Simulation summary

DFT-PBEsol gives cadmoselite (cadmium selenide) (+1.5% shear strain between [11-20] and [1-100]) a frequency of the lowest Γ-point optical mode (negative values denote imaginary frequencies) of 32.51 cm-1.
PET-OMat-S (machine-learned potential) gives K3Au3Sb2 (R-3m) (+1.5% uniaxial strain along [0001], other dimensions held) a frequency of the lowest Γ-point optical mode (negative values denote imaginary frequencies) of 23.58 cm-1.
DFT-PBEsol gives CsKHCl (P4mm) a frequency of the lowest Γ-point optical mode (negative values denote imaginary frequencies) of 40.45 cm-1, a ⟨ε∞⟩ of 2.639, an orientationally averaged refractive index in the long-wavelength limit of 1.625 and an optical anisotropy Δn (ne − no) of -0.040.
GFN1-xTB (tight binding) gives WZ aluminum arsenide (+0.75% uniaxial strain along [1-100]) a frequency of the lowest Γ-point optical mode (negative values denote imaginary frequencies) of 38.10 cm-1.
PET-OMat-S (machine-learned potential) predicts that HfNiSi (F-43m) (+2.25% uniaxial strain along [001]) has a frequency of the lowest Γ-point optical mode (negative values denote imaginary frequencies) of 231.4 cm-1.
DFT (r2SCAN) gives NbSi4C5 (P3m1) a frequency of the lowest Γ-point optical mode (negative values denote imaginary frequencies) of 47.82 cm-1.
DFT-PBE predicts that MgHfN2 (I-42d) has a frequency of the lowest Γ-point optical mode (negative values denote imaginary frequencies) of 157.7 cm-1, a ⟨ε∞⟩ of 5.691, an orientationally averaged refractive index in the long-wavelength limit of 2.386 and an optical anisotropy Δn (ne − no) of 0.100.
DFT (r2SCAN) predicts that rubidium nickel chloride (P63/mmc) (-0.75% biaxial strain in the (0001) plane) has a frequency of the lowest Γ-point optical mode (negative values denote imaginary frequencies) of 43.98 cm-1.
DFT-PBEsol gives HgBe3S2Se2 (Pmm2) a frequency of the lowest Γ-point optical mode (negative values denote imaginary frequencies) of 33.73 cm-1.
DFT-PBEsol gives BAlSb2 (P-4m2) (+2.4% uniaxial strain along [110]) a frequency of the lowest Γ-point optical mode (negative values denote imaginary frequencies) of 69.49 cm-1.
DFT-PBE gives Ru3Sb (Pm-3m) a frequency of the lowest Γ-point optical mode (negative values denote imaginary frequencies) of 40.50 cm-1.
MACE-MPA-0 (machine-learned potential) gives CoPt3Ge4 (Pm) a frequency of the lowest Γ-point optical mode (negative values denote imaginary frequencies) of 53.82 cm-1.
DFT-PBEsol predicts that ZnSnSb2 (I-42d) (+1.6% uniaxial strain along [001], other dimensions held) has a frequency of the lowest Γ-point optical mode (negative values denote imaginary frequencies) of 45.49 cm-1.
DFT-PBE gives TiZrO4 (Cmmm) (on the lattice of TiGeO4) a frequency of the lowest Γ-point optical mode (negative values denote imaginary frequencies) of -144.3 cm-1, a ⟨ε∞⟩ of 6.263 and an orientationally averaged refractive index in the long-wavelength limit of 2.503. In the lab, TiZrO4 (Pbcn) shows a refractive index of 2.2 (film, at 500 nm).
PET-OMat-S (machine-learned potential) gives MnVSb2 (P-3m1) a frequency of the lowest Γ-point optical mode (negative values denote imaginary frequencies) of 125.9 cm-1.
PET-MAD-S 1.6 (machine-learned potential) gives LaTiAl4 (P6/mmm) (+1.5% uniaxial strain along [11-20]) a frequency of the lowest Γ-point optical mode (negative values denote imaginary frequencies) of 101.8 cm-1.